Computed values

formula	space group	case	functional	remark	result	expt.
VZrHfSe6	-	nanosheet	MS2	-	workfunction 5.82 eV	-
(100)-oriented Ge2Sb2Te5 surface	P-1	10.2 Å film	DFT-PBEsol	-	calculated band gap 0.17 eV	bulk Ge2Sb2Te5 (hexagonal): optical gap = 0.5 eV (indirect, r = 2, approximate, Tauc plot)
(110)-oriented AlN surface	F-43m	6.2 Å film	PBE+D3	doubtful: it includes the strain energy of another functional's geometry	surface formation energy 2.55 J/m2	-
FeMgClI3	-	nanosheet	DFT-PBE	doubtful	calculated band gap 0.00 eV	-
TiNbO4	-	(100) film, about 13 Å thick ({110} on the underlying tetragonal axes), with Se for the outermost O	DFT (r2SCAN)	-	calculated band gap 0.00 eV	-
(11-20)-oriented SnPbSeTe surface	R3m	6.6 Å film	HSE06@PBE	-	EA 3.91 eV	-
Co3Ir	P63/mmc	-	DFT-PBE	-	magnetic moment per atom 1.24 μB/atom	-
(110)-oriented zinc-blende AlP surface	-	7.7 Å film	PET-OMat-S (machine-learned potential)	-	surface formation energy 0.88 J/m2	-
ScLa3Ge3	P-6m2	Zr-for-Sc substitution (ZrSc), 1 in 4	DFT (r2SCAN)	-	density of electronic states g(E) within roughly 0.4 eV on either side of the Fermi level 0.508 states/eV per atom	-
WMo3Te8	Pmm2	neutral Te vacancy (site 2 of 4), 24-atom cell, from the pure elements	PET-OMat-S (machine-learned potential)	doubtful: it includes the strain energy of another functional's geometry	energy of formation 2.69 eV	-
chalcopyrite MgSiAs2	-	-	DFT (r2SCAN)	-	mean atomic volume 23.4 Å^3/atom	-
PdCoSi	P-62m	As-for-Si substitution (AsSi) (next to 6 Co and 3 Pd), 1 in 9	DFT-PBEsol	-	substitution energy 0.79 eV	-
(001)-oriented GaCl2 surface	Pnna	9.5 Å film	WC	doubtful: it includes the strain energy of another functional's geometry	surface formation energy 0.09 J/m2	-
(10-10)-oriented TaW2 surface	P-3m1	7.9 Å film	DFT (r2SCAN)	-	density of electronic states g(E) within roughly 0.2 eV on either side of the Fermi level 0.903 states/eV per atom	-
Ge9SnSi2	Cm	-	HSEsol	-	calculated band gap 0.66 eV	-
(001)-oriented tetragonal LaC2 surface	-	13.1 Å film	DFT-PBEsol	-	surface formation energy 0.89 J/m2	-
Au6AsPS6	R3	-	DFT-PBEsol	-	static dielectric constant 12.2	-
wurtzite SiGe	-	Sb-for-Ge substitution (SbGe), 1 in 18	DFT (r2SCAN)	-	substitution energy 1.22 eV	-
(001)-oriented AgLi surface	I41/amd	7.5 Å film	PBEsol+D3	doubtful	density of electronic states g(E) within roughly 0.2 eV on either side of the Fermi level 0.269 states/eV per atom	-
GaAl3Sc2	R-3m	-	PET-OMAD-S (machine-learned potential)	-	Hill shear modulus 60.90 GPa; isotropic Young's modulus in the Voigt–Reuss–Hill (VRH) scheme 146.7 GPa; highest phonon frequency at q = 0 for the cell used in the calculation 452.1 cm⁻¹; mixing energy relative to ScAl2 and ScGa2 in the Fd-3m structure -15.53 meV atom⁻¹; ν (Hill average) 0.204; polycrystalline P-wave velocity 6.551 km/s	-
Zn2CdS3	R3	-	DFT-PBE	-	a-axis lattice constant 6.857 Å; c lattice constant 19.50 Å	-
(010)-oriented TiGeO4 surface	Cmmm	13.0 Å film	DFT-PBE	-	EA 6.38 eV	-
KCsH2	R-3m	Ba-for-Cs substitution (BaCs), 1 in 7	hybrid DFT (HSE06)	-	calculated largest energy gap near the Fermi level 3.269 eV; calculated HOMO-LUMO energy gap ΔE_HL 0.000 eV	-
NiGe	-	(100)-oriented film, about 8 Å thick, with Al for the outermost Ge	DFT (LDA)	-	workfunction 4.40 eV	-